DFT results

| formula | space group | theory | bulk modulus [GPa] |
|---|---|---|---|
| AgCuIn4 | I422 | MACE-MPA-0 (machine-learned potential) | 54 |
| monoclinic Hf3ZrTi2N6 | Pm | PET-OMat-S (machine-learned potential) | 248 |
| In4PAs3 | Pm | DFT (r2SCAN) | 60 |
| monoclinic CoIrNi2Si8 | C2/m | PET-OMat-S (machine-learned potential) | 162 |